Simulation summary

Formula, Space group, Case, Functional, Remark, Result
wurtzite AlN, P63mc, "Ge on Al's site next to Ge on Al's site, charge 0, atom: N with 1 Ge at 1.81 Å and 3 Al at 1.85 to 2.00 Å, 1.8 Å from the defect", HSE06 ΔSCF on r2SCAN geometries, such values missed their lab check, ΔBE(N 1s) vs. defect-free bulk -0.75 eV
α-Al₂O₃(0001) chlorinated to 5.1 terminal Cl and 5.1 bridging OH per nm², -, "N atom (in C6H18N3Zr; bonded to 2 C and Zr, and to Al of the surface) of the adsorbed product of the step O-H* + Zr(NMe2)4 → O-Zr(NMe2)3* + HNMe2, coverage = 0.73/nm2", r2SCAN ΔSCF on r2SCAN+rVV10 geometries, not checked against measurements; the product may have lower forms, "change in N 1s binding energy from that of N bonded to 2 C and Zr in tetrakis(dimethylamino)zirconium vapour 2.97 eV; initial-state ΔBE of N 1s (reference: N bonded to 2 C and Zr in Zr(NMe2)4 vapor) 3.65 eV; ΔEFS, final-state part of the N 1s CLS referenced to N bound to 2 C and Zr in gaseous Zr(N(CH3)2)4 -0.68 eV"
(101) surface of α-cristobalite SiO₂ with a single-silanol density of 4.9 nm⁻², -, "N atom (in Cl3H2NTa; bonded to 2 H and Ta) of the adsorbed product of the step O-TaCl4* + NH3 → O-TaCl3(NH2)* + HCl (earlier: TaCl5 binds at O-H and loses Cl as HCl), coverage = 0.61/nm2", r2SCAN ΔSCF on r2SCAN+rVV10 geometries, not checked against measurements; the product may have lower forms, "ΔEB(N 1s) relative to N bound to 3 H in NH₃(g) -0.97 eV; N 1s CLS in the initial-state approximation, relative to N bonded to 3 H in an isolated NH₃ molecule 1.62 eV; N 1s final-state shift (screening part only) vs. N bonded to 3 H in NH₃(g) -2.59 eV"
bare β-Si₃N₄ (0001) surface, -, "N atom (bonded to 2 C and Zr, and to Si of the surface; one of 3 alike) of intact adsorbed Zr(NMe2)4, coverage = 0.67/nm2", r2SCAN ΔSCF on r2SCAN+rVV10 geometries, "not checked against measurements; the surface is metastable, as it has a lower form; partly dissociated, with a bond stretched by over 18%", "change in N 1s binding energy from that of N bonded to 2 C and Zr in tetrakis(dimethylamino)zirconium vapour 1.79 eV; initial-state ΔBE of N 1s (reference: N bonded to 2 C and Zr in Zr(NMe2)4 vapor) 2.74 eV; ΔEFS, final-state part of the N 1s CLS referenced to N bound to 2 C and Zr in gaseous Zr(N(CH3)2)4 -0.95 eV"
Si₃N₄ on the polar planes of GaN, -, N atom (bonded to 1 H at 1.01 Å and 3 Ga at 1.95 to 1.97 Å; bonded to the added H; 6.2 Å into the GaN from the interface at the N face (000-1) of GaN) at interstitial H (charge +1; 5.2 Å into the GaN from the interface at the N face (000-1) of GaN) in a stack, HSE06 ΔSCF, atoms' shifts narrowly missed their lab check; one small model of the interface, "EB(N 1s, with defect) − EB(N 1s, same atom without defect) 1.31 eV"
"fluorinated monoclinic HfO2(-111), with 18.3 F per nm²", -, "N atom (bonded to 3 C, and to Hf of the surface) of intact adsorbed NMe3, coverage 0.76 per nm²", HSE06 ΔSCF on r2SCAN+rVV10 geometries, "not checked against measurements; the surface is metastable, as it has a lower form; a bond of the surface opens", core-level N 1s binding-energy shift (relative to N bonded to 3 C in gaseous NMe3) 2.01 eV
Si₃N₄ on the polar planes of Al₀.₂₅Ga₀.₇₅N, -, "N atom (bonded to 1 H at 1.01 Å, 1 Al at 1.90 Å and 2 Ga at 1.95 Å; bonded to the added H; 1.5 Å into the Al0.25Ga0.75N from the interface at the metal face (0001) of Al0.25Ga0.75N) at interstitial H (charge +1; 1.4 Å into the Al0.25Ga0.75N from the interface at the metal face (0001) of Al0.25Ga0.75N) in a stack", r2SCAN ΔSCF on HSE06 geometries, atoms' shifts narrowly missed their lab check; one small model of the interface, N 1s core-level shift (CLS) from the mean binding energy inside the Al₀.₂₅Ga₀.₇₅N in the absence of the defect 1.21 eV
"hydroxylated β-Ga2O3(010), with 5.8 terminal OH and 5.8 bridging OH per nm²", -, "N atom (in C4H12N2Sn; bonded to 2 C and Sn; one of 2 alike) of the adsorbed product of the step O-H* + O-Sn(NMe2)3* → (O)2Sn(NMe2)2* + HNMe2 (earlier: Sn(NMe2)4 binds at O-H and loses NMe2 as HNMe2), coverage 0.73 per nm²", r2SCAN ΔSCF on r2SCAN+rVV10 geometries, not checked against measurements; the product may have lower forms, N 1s binding energy shift with respect to N bound to 2 C and one Sn in gas-phase TDMASn -1.01 eV; ΔBE_initial(N 1s) vs. N bonded to 2 C and Sn in Sn(NMe2)4(g) -0.28 eV; core-hole screening contribution to the nitrogen 1s shift relative to N bonded to 2 C and Sn in gaseous Sn(NMe2)4 -0.73 eV